{"formula": "ScPdPtCu", "sg": "F-43m", "xc": "r2SCAN meta-GGA", "average Bader volume per Sc atom [Å3]": 9.5, "average Bader volume per Pd atom [Å3]": 18.0, "average Bader volume per Pt atom [Å3]": 21.6, "average Bader volume per Cu atom [Å3]": 12.2}
{"formula": "LuNpO3", "sg": "Pnma", "xc": "r2SCAN+U", "average Bader volume per Lu atom [Å3]": 11.4, "average Bader volume per Np atom [Å3]": 18.9, "average Bader volume per O atom [Å3]": 13.7}
{"formula": "Rb2CdCl2F2", "sg": "I4/mmm", "xc": "r2SCAN+rVV10", "average Bader volume per Rb atom [Å3]": 25.1, "average Bader volume per Cd atom [Å3]": 14.5, "average Bader volume per Cl atom [Å3]": 33.6, "average Bader volume per F atom [Å3]": 14.8}
{"formula": "VCrRuAl", "sg": "F-43m", "xc": "r2SCAN meta-GGA", "average Bader volume per V atom [Å3]": 10.3, "average Bader volume per Cr atom [Å3]": 13.0, "average Bader volume per Ru atom [Å3]": 23.4, "average Bader volume per Al atom [Å3]": 7.2}
{"formula": "NiSc2TiO6", "sg": "R3", "xc": "r2SCAN+U", "average Bader volume per Ni atom [Å3]": 9.1, "average Bader volume per Sc atom [Å3]": 8.5, "average Bader volume per Ti atom [Å3]": 6.9, "average Bader volume per O atom [Å3]": 12.6}
{"formula": "C15H18ClNO2", "sg": "P2_1", "xc": "r2SCAN+rVV10", "average Bader volume per C atom [Å3]": 8.9, "average Bader volume per H atom [Å3]": 5.9, "average Bader volume per O atom [Å3]": 17.1, "average Bader volume per N atom [Å3]": 8.5, "average Bader volume per Cl atom [Å3]": 29.3}
{"formula": "CaLa7Sc8O24", "sg": "Pm", "xc": "r2SCAN meta-GGA", "average Bader volume per Ca atom [Å3]": 12.5, "average Bader volume per La atom [Å3]": 18.0, "average Bader volume per Sc atom [Å3]": 8.1, "average Bader volume per O atom [Å3]": 13.6}
{"formula": "Ta2FeNi9", "sg": "P4/mmm", "xc": "r2SCAN meta-GGA", "average Bader volume per Ta atom [Å3]": 12.3, "average Bader volume per Fe atom [Å3]": 10.5, "average Bader volume per Ni atom [Å3]": 11.7}
{"formula": "PbCl3", "sg": "Pmmn", "xc": "r2SCAN+rVV10", "average Bader volume per Pb atom [Å3]": 22.7, "average Bader volume per Cl atom [Å3]": 28.2}
{"formula": "C3H4N4Na2O7", "sg": "C2/c", "xc": "r2SCAN+rVV10", "average Bader volume per Na atom [Å3]": 8.4, "average Bader volume per C atom [Å3]": 7.2, "average Bader volume per O atom [Å3]": 16.8, "average Bader volume per N atom [Å3]": 10.0, "average Bader volume per H atom [Å3]": 1.9}
{"formula": "CuSn4", "sg": "I4/mmm", "xc": "r2SCAN meta-GGA", "average Bader volume per Cu atom [Å3]": 15.3, "average Bader volume per Sn atom [Å3]": 27.3}
{"formula": "Ba2ZrSe4", "sg": "P21/m", "xc": "r2SCAN+rVV10", "average Bader volume per Ba atom [Å3]": 28.4, "average Bader volume per Zr atom [Å3]": 15.5, "average Bader volume per Se atom [Å3]": 40.0}
{"formula": "Tl2RhBr6", "sg": "Fm-3m", "xc": "r2SCAN+rVV10", "average Bader volume per Tl atom [Å3]": 29.8, "average Bader volume per Rh atom [Å3]": 13.9, "average Bader volume per Br atom [Å3]": 30.5}
{"formula": "AgInW2O8", "sg": "P2/c", "xc": "r2SCAN meta-GGA", "average Bader volume per Ag atom [Å3]": 17.8, "average Bader volume per In atom [Å3]": 11.5, "average Bader volume per W atom [Å3]": 9.1, "average Bader volume per O atom [Å3]": 13.0}
{"formula": "BaSrRh2Ge2", "sg": "P4mm", "xc": "r2SCAN+rVV10", "average Bader volume per Ba atom [Å3]": 35.4, "average Bader volume per Sr atom [Å3]": 29.2, "average Bader volume per Rh atom [Å3]": 19.3, "average Bader volume per Ge atom [Å3]": 28.0}
{"formula": "Sr3Ni2Zn2As4", "sg": "P-3m1", "xc": "r2SCAN meta-GGA", "average Bader volume per Sr atom [Å3]": 18.9, "average Bader volume per Ni atom [Å3]": 18.5, "average Bader volume per Zn atom [Å3]": 15.2, "average Bader volume per As atom [Å3]": 29.0}